* BaCaZnTe3 (Cmcm, No. 63), neutral V_Zn, 36-atom cell, from the pure elements: r2SCAN+rVV10 (remark: doubtful: it includes the strain energy of another functional's geometry) defect formation energy 2.6 eV